[CHGNet 0.3.0 (machine-learned potential)] FeNiB2 (010) surface (Amm2, orthorhombic), 8.7 Å film: surface energy = 1.54 J/m2
[DFT (PBEsol)] MnWSi2 (Amm2): lattice constant a = 3.971 Å, lattice constant b = 3.012 Å, lattice constant c = 8.662 Å, density = 9.454 g/cm³, mean distance to the nearest neighbour = 2.391 Å, shortest distance between two atoms = 2.360 Å
[DFT (PBE)] Hf3Zr3CN5 (Cm, monoclinic): lattice constant a = 12.27 Å, lattice constant b = 3.189 Å, lattice constant c = 7.793 Å
[DFT (PBEsol)] CoCu4 (C2/m, monoclinic): net magnetic moment = 0.28 μB/atom
[PBE+D3(BJ)] ZnTiSb2 (R3m, rhombohedral), 2D sheet, 4 layers: mean distance to the nearest neighbour = 2.651 Å, height between the outermost atoms = 23.57 Å, mean spacing of the layers = 6.598 Å
[EAM (force field)] CoFe (010) surface (Cmmm, orthorhombic), 10.1 Å film: surface energy = 1.78 J/m2
[DFT (PBEsol)] NiAs-type NiTe (P63/mmc), (10-10) surface, 3.4 Å film: density of states within about 0.2 eV of the Fermi level = 0.688 states/eV per atom
[PBEsol+D3] Na7Al3O8 (P-1, triclinic), neutral Al vacancy (VAl) (site 1 of 3), 36-atom cell, from the pure elements (remark: doubtful: it includes the strain energy of another functional's geometry): formation energy = 12.09 eV
[DFT (PBE)] RuCoAl2 (P4/mmm), (110) surface, 6.2 Å film: density of states within about 0.2 eV of the Fermi level = 1.105 states/eV per atom
[revTPSS] Al4P3As (Cm, monoclinic), neutral native As interstitial (As_i), 48-atom cell, from the pure elements (remark: doubtful: it includes the strain energy of another functional's geometry): formation energy = 3.48 eV
[PBE+D3] KF (001) surface (Fm-3m, cubic), 5.4 Å film: electron affinity = 0.74 eV
[DFT (PBE)] V6PtSi (Pm-3, cubic), neutral vanadium-on-Si antisite defect, 32-atom cell, from the pure elements: formation energy = 1.24 eV
[DFT (r2SCAN)] Mg2ZnO3 (001) surface (I4/mmm, tetragonal), 19.0 Å film: electron affinity = 1.81 eV
[DFT (PBEsol)] IrCo3Ru2 (P-3m1), (10-10) surface, 6.8 Å film: surface energy = 2.89 J/m2
[SCC-DFTB+LJ (tight binding)] C (Fd-3m), (110) surface, 18.9 Å film, hydrogen-capped: theoretical smallest direct gap = 6.934 eV; vs experiment: bulk C (diamond, Fd-3m): smallest direct gap = 7.2 eV (298 K)
[DFT (PBEsol)] CoNi (10-10) surface (R-3m, rhombohedral), 5.6 Å film: density of states within about 0.2 eV of the Fermi level = 1.412 states/eV per atom, spin polarisation near the Fermi level = -78.35 %, largest spin moment on one atom = 1.844 μB
[r²SCAN+D3(BJ)] Hf2Pt2S7Se (P1, triclinic), neutral native Hf interstitial (Hf_i), 24-atom cell: theoretical widest gap near the Fermi level = 0.389 eV, theoretical gap between filled and empty levels = 0.389 eV
[PBEsol+D3(BJ)] KNaTe (001) surface (Pnma, orthorhombic), 18.7 Å film: ionization energy = 3.59 eV
[DFT (r2SCAN)] Ag2Au (C2/c, monoclinic): mean distance from Ag to its 12 nearest neighbours = 2.906 Å
[DFT (PBE)] SnWO5 (Pmc21): volume = 18.1 Å³/atom
[DFT-LDA] PdNiGeSi (P21/m, monoclinic): density of states within about 0.2 eV of the Fermi level = 0.342 states/eV per atom
[DFT (PBEsol)] Mn2CdSi (P4/mmm, tetragonal), In incorporated on the Si sublattice (InSi), 25% In: lattice constant a = 2.820 Å, lattice constant c = 7.081 Å, mean distance from the doped site to its 12 nearest neighbours = 2.686 Å, change in volume per atom = 5.223 %
[r²SCAN+rVV10] TiTaO4 (010) surface (Cmmm, orthorhombic), 10.1 Å film (remark: doubtful: it includes the strain energy of another functional's geometry): surface energy = 0.88 J/m2
[MACE-MPA-0 (machine-learned potential)] Ti3CoNi2GeSi2 (Pm, monoclinic): formation energy = -0.75 eV/atom